Simulation summary

We ran DD-PBE0 on HSE06 geometries on Sc on Si's site in Si2N2O (space group Cmc21) (charge +1, spin 1, about C1 symmetry, nucleus: Si with 1 O at 1.61 Å and 3 N at 1.70 to 1.73 Å, 3.36 Å from the atom with the most spin) and found that its ∫(ρ↑ − ρ↓) dV over the atom's Voronoi cell is -0.003 electrons.
We ran r2SCAN on HSE06 geometries on W on Hf's site next to a vacancy of O in monoclinic HfO2 (space group P21/c) (charge -1, spin 3/2, on the O site with 3 Hf at a mean 2.08 Å, about C1 symmetry, nucleus: Hf with 7 O at 2.05 to 2.25 Å, 3.31 Å from the atom with the most spin) and found that its ∫(ρ↑ − ρ↓) dV over the atom's Voronoi cell is 0.017 electrons.
When a nearest-neighbor La$_{\mathrm{Zr}}$–Ti$_{\mathrm{Hf}}$ pair in ZrHfO$_{4}$ (space group Pc) (polar orthorhombic phase, Hf and Zr in alternate (001) planes, charge 0, spin 1/2, about C1 symmetry, nucleus: Ti with 7 O at 1.82 to 2.59 Å, part of the defect, 2.59 Å from the atom with the most spin) is calculated with r2SCAN on HSE06 geometries (remark: a lower, rearranged state exists), the ∫(ρ↑ − ρ↓) dV over the atom's Voronoi cell is -0.022 electrons.
When Co on Hf's site in HfSiO4 (space group I41/amd) (charge -3, spin 1, about C2v symmetry, nucleus: Si with 4 O at 1.59 to 1.64 Å, 3.77 Å from the atom with the most spin, mean of 2 alike) is calculated with PBEsol on HSE06 geometries, the ∫(ρ↑ − ρ↓) dV over the atom's Voronoi cell is 0.000 electrons.
We ran HSE on substitutional Mg on the Si site next to substitutional vanadium on the Si site in 4H-SiC (4H polytype, charge +1, spin 1, on the hexagonal site of Si and the quasi-cubic site of Si, about Cs symmetry, nucleus: V with 4 C at 1.82 to 1.97 Å, part of the defect, 3.82 Å from the atom with the most spin) and found that its ∫(ρ↑ − ρ↓) dV over the atom's Voronoi cell is -0.016 electrons and its N$_{d}$↑ − N$_{d}$↓ in the atom's PAW sphere is -0.015 electrons.
When Bi on Si's site next to C on Si's site in diamond cubic Si (space group Fd-3m) (charge 0, spin 1/2, about C3v symmetry, nucleus: Si with 4 Si at 2.35 to 2.36 Å, 5.6 Å from the atom with the most spin, mean of 3 alike) is calculated with HSE, the ∫(ρ↑ − ρ↓) dV over the atom's Voronoi cell is 0.009 electrons, the integrated s spin density inside the atomic PAW sphere is 0.002 electrons and the integrated p spin density inside the atomic PAW sphere is 0.002 electrons.
We ran r2SCAN on HSE06 geometries on Ag$_{\mathrm{i}}$ in β-Si$_{3}$N$_{4}$ (charge -2, spin 1/2, about Cs symmetry, nucleus: Si with 4 N at 1.67 to 1.74 Å, 5.55 Å from the atom with the most spin) (remark: this charge is never the stable one) and found that its ∫(ρ↑ − ρ↓) dV over the atom's Voronoi cell is 0.004 electrons.
We ran r2SCAN on HSE06 geometries on Os$_{\mathrm{Ga}}$ in zinc-blende GaP (space group F$\bar{4}$3m) (charge 0, spin 1/2, about C3v symmetry, nucleus: Ga with 4 P at 2.36 Å, 7.78 Å from the atom with the most spin, mean of 3 alike) and found that its ∫(ρ↑ − ρ↓) dV over the atom's Voronoi cell is 0.005 electrons.
When a nearest-neighbor B$_{\mathrm{Ga}}$–Cd$_{\mathrm{Ga}}$ pair in wurtzite GaN (charge 0, spin 1/2, about C1 symmetry, nucleus: Cd with 4 N at 2.14 to 2.35 Å, part of the defect, 2.35 Å from the atom with the most spin) is calculated with DD-PBE0 on HSE06 geometries, the ∫(ρ↑ − ρ↓) dV over the atom's Voronoi cell is 0.038 electrons.
When Hg$_{\mathrm{Si}}$ in zinc-blende SiGe (space group F$\bar{4}$3m) (an ordered alloy, charge -1, spin 1/2, about Cs symmetry, nucleus: Si with 4 Ge at 2.39 to 2.41 Å, 6.15 Å from the atom with the most spin, mean of 2 alike) is calculated with HSE (remark: sensitive to the k-mesh), the ∫(ρ↑ − ρ↓) dV over the atom's Voronoi cell is 0.029 electrons, the integrated s spin density inside the atomic PAW sphere is 0.002 electrons, the integrated p spin density inside the atomic PAW sphere is 0.011 electrons and the N$_{d}$↑ − N$_{d}$↓ in the atom's PAW sphere is 0.001 electrons.
We ran PBEsol on HSE06 geometries on Ta$_{\mathrm{Al}}$ in alpha-Al$_{2}$O$_{3}$ (space group R$\bar{3}$c) (charge -3, spin 1/2, about C1 symmetry, nucleus: Ta with 6 O at 2.10 to 2.24 Å, part of the defect and with the most spin) (remark: this charge is never the stable one) and found that its ∫(ρ↑ − ρ↓) dV over the atom's Voronoi cell is 0.592 electrons.
We ran HSE on a nearest-neighbor Hf$_{\mathrm{La}}$–Hf$_{\mathrm{La}}$ pair in hexagonal La$_{2}$O$_{3}$ (charge -1, spin 1/2, about C1 symmetry, nucleus: La with 7 O at 2.35 to 3.13 Å, 3.65 Å from the atom with the most spin) (remark: this charge is never the stable one; the cell is far too small for this state) and found that its ∫(ρ↑ − ρ↓) dV over the atom's Voronoi cell is 0.131 electrons, its integrated s spin density inside the atomic PAW sphere is 0.002 electrons, its integrated p spin density inside the atomic PAW sphere is 0.005 electrons, its N$_{d}$↑ − N$_{d}$↓ in the atom's PAW sphere is 0.050 electrons and its f-orbital spin population in the atom's PAW sphere is 0.014 electrons.
We ran PBEsol on HSE06 geometries on a nearest-neighbor Al$_{\mathrm{Y}}$–v$_{\mathrm{O}}$ pair in C-type Y$_{2}$O$_{3}$ (charge -1, spin 1/2, on the Y site with 6 O at a mean 2.28 Å, about C1 symmetry, nucleus: Y with 5 O at 2.15 to 2.37 Å, 3.62 Å from the atom with the most spin) and found that its ∫(ρ↑ − ρ↓) dV over the atom's Voronoi cell is 0.082 electrons.
When a nearest-neighbor Hf$_{\mathrm{Zr}}$–Nb$_{\mathrm{Zr}}$ pair in baddeleyite (ZrO$_{2}$) (charge -1, spin 1, about C1 symmetry, nucleus: Hf with 7 O at 2.06 to 2.25 Å, part of the defect, 4.06 Å from the atom with the most spin) is calculated with DD-PBE0 on HSE06 geometries, the ∫(ρ↑ − ρ↓) dV over the atom's Voronoi cell is 0.005 electrons.
We ran PBEsol on HSE06 geometries on W on In's site next to Zn on Ga's site in InGaZnO4 (space group P2/m) (Ga and Zn ordered in rows, charge 0, spin 1, on the In site with 6 O at a mean 2.19 Å, about Cs symmetry, nucleus: W with 6 O at 2.02 to 2.14 Å, part of the defect and with the most spin) (remark: sensitive to the k-mesh) and found that its ∫(ρ↑ − ρ↓) dV over the atom's Voronoi cell is 1.298 electrons.
We ran PBEsol on HSE06 geometries on a nearest-neighbor Mg$_{\mathrm{Si}}$–K$_{\mathrm{i}}$ pair in α-quartz SiO$_{2}$ (space group P3$_{2}$21) (charge 0, spin 1/2, about C1 symmetry, nucleus: Si with 4 O at 1.59 to 1.66 Å, 3.65 Å from the atom with the most spin) (remark: HSE06, which gave the structure, may spread the hole too far) and found that its ∫(ρ↑ − ρ↓) dV over the atom's Voronoi cell is 0.008 electrons.
When a nearest-neighbor Be$_{\mathrm{Al}}$–Li$_{\mathrm{Al}}$ pair in wurtzite AlN (charge -1, spin 1, about C1 symmetry, nucleus: Al with 4 N at 1.85 to 1.92 Å, 3.09 Å from the atom with the most spin) is calculated with HSE, the ∫(ρ↑ − ρ↓) dV over the atom's Voronoi cell is -0.001 electrons, the integrated s spin density inside the atomic PAW sphere is -0.003 electrons, the integrated p spin density inside the atomic PAW sphere is -0.005 electrons and the N$_{d}$↑ − N$_{d}$↓ in the atom's PAW sphere is 0.004 electrons.
When Ca$_{\mathrm{Sn}}$ in rutile SnO$_{2}$ (space group P4$_{2}$/mnm) (charge 0, spin 1, about C2v symmetry, nucleus: Sn with 6 O at 2.00 to 2.09 Å, 3.67 Å from the atom with the most spin, mean of 4 alike) is calculated with HSE, the ∫(ρ↑ − ρ↓) dV over the atom's Voronoi cell is 0.000 electrons.
We ran HSE on a nearest-neighbor Zr$_{\mathrm{In}}$–O$_{\mathrm{i}}$ pair in cubic In$_{2}$O$_{3}$ (charge 0, spin 1/2, on the In site with 6 O at a mean 2.19 Å, about C1 symmetry, nucleus: In with 6 O at 2.12 to 2.27 Å, 2.59 Å from the atom with the most spin) (remark: this charge is never the stable one) and found that its ∫(ρ↑ − ρ↓) dV over the atom's Voronoi cell is 0.002 electrons, its integrated s spin density inside the atomic PAW sphere is -0.003 electrons, its integrated p spin density inside the atomic PAW sphere is -0.001 electrons and its N$_{d}$↑ − N$_{d}$↓ in the atom's PAW sphere is 0.003 electrons.
When Ni$_{\mathrm{B}}$ in cubic BN (charge -1, spin 1, about Cs symmetry, nucleus: Ni with 4 N at 1.81 to 1.82 Å, part of the defect and with the most spin) is calculated with HSE, the ∫(ρ↑ − ρ↓) dV over the atom's Voronoi cell is 1.543 electrons, the integrated s spin density inside the atomic PAW sphere is 0.005 electrons, the integrated p spin density inside the atomic PAW sphere is 0.062 electrons and the N$_{d}$↑ − N$_{d}$↓ in the atom's PAW sphere is 1.408 electrons.
We ran PBEsol on HSE06 geometries on Ta$_{\mathrm{i}}$ in cubic GaAs (charge +2, spin 3/2, about Td symmetry, nucleus: Ga with 4 As at 2.44 to 2.47 Å, 6.22 Å from the atom with the most spin, mean of 12 alike) and found that its ∫(ρ↑ − ρ↓) dV over the atom's Voronoi cell is 0.003 electrons.
We ran HSE on a nearest-neighbor Bi$_{\mathrm{Ge}}$–S$_{\mathrm{Ge}}$ pair in diamond-cubic Ge (at the measured lattice, charge 0, spin 1/2, about Cs symmetry, nucleus: Ge with 3 Ge at 2.43 to 2.45 Å and 1 Bi at 2.72 Å, 6.18 Å from the atom with the most spin) (remark: this charge is never the stable one; sensitive to the k-mesh) and found that its ∫(ρ↑ − ρ↓) dV over the atom's Voronoi cell is 0.023 electrons, its integrated s spin density inside the atomic PAW sphere is 0.007 electrons and its integrated p spin density inside the atomic PAW sphere is 0.009 electrons.
We ran r2SCAN on HSE06 geometries on substitutional vanadium on the Ti site in rutile TiO$_{2}$ (charge -1, spin 1, about D2h symmetry, nucleus: V with 6 O at 2.00 to 2.01 Å, part of the defect and with the most spin) and found that its ∫(ρ↑ − ρ↓) dV over the atom's Voronoi cell is 1.710 electrons.